Computed values

According to r2SCAN+rVV10, tricarbonyl(trimethylenemethane)ruthenium adsorbed on a full inhibitor layer of 1,3-diisopropylimidazol-2-ylidene (bound by IiPr → C9H15N2* + ½ H2; 1.7 per nm²), less one molecule per cell, on clean TiN(100) surface (slab cell with a surface area of 1.78 nm²) (remark: not checked against measurements) has an energy change on adsorption of the intact molecule (negative if bound) of -1.44 eV. According to r2SCAN+rVV10, bis(cyclopentadienyl)dihydridomolybdenum adsorbed on a full inhibitor layer of acetic acid (bound by AcOH + OH* → C2H3O2* + H2O; 3.4 per nm²), less one molecule per cell, on amorphous SiO2 with 4.1 OH per nm² (1.45 nm² cell) (remark: not checked against measurements; one patch of a glass that a learned potential made; the slab has a lower form) has an energy change on adsorption of the intact molecule (negative if bound) of -0.67 eV. At the RPBE//r2SCAN+rVV10 level, MoO2Br2 adsorbed on bare W(110) surface (slab cell with a surface area of 1.13 nm²) (remark: not checked against measurements; a lower, reacted state exists) shows an energy change on adsorption of the intact molecule (negative if bound) of -3.12 eV. According to optB88-vdW//r2SCAN+rVV10, MoCl5 adsorbed on a full inhibitor layer of butanethiol (bound by BuSH + F* → C4H9S* + HF; 4.2 per nm²), less one molecule per cell, on amorphous HfO2 with 6.7 F per nm² (1.19 nm² cell) (remark: not checked against measurements; one patch of a glass that a learned potential made; the slab has a lower form) has an energy change on adsorption of the intact molecule (negative if bound) of -1.21 eV. According to optB88-vdW//r2SCAN+rVV10, tricarbonyl(trimethylenemethane)ruthenium adsorbed on a full inhibitor layer of butyl(dimethylamino)dimethylsilane (bound by SiMe2(nBu)(NMe2) → SiC8H20N* + ½ H2; 1.3 per nm²), less one molecule per cell, on bare Cu(111) surface (slab cell with a surface area of 1.48 nm²) (remark: not checked against measurements) has an energy change on adsorption of the intact molecule (negative if bound) of -0.65 eV. At the r2SCAN+rVV10 level, (1,3-cyclohexadiene)(methylcyclopentadienyl)iridium adsorbed on bare Ru(0001) (1.01 nm² cell) (remark: crowded by its periodic images; the adsorbed molecule has a nearly broken bond) shows an energy change on adsorption of the intact molecule (negative if bound) of -3.72 eV.